Computed values

Formula & Functional & Remark & Energy change on segregation from the lowest-energy site in bulk Ru (negative if energetically favourable) [eV] \\
\hline
boundary diffusion of S in hcp Ru along the (10-13)[1-210] symmetric tilt boundary & r²SCAN & this method missed its lab check & -1.38 \\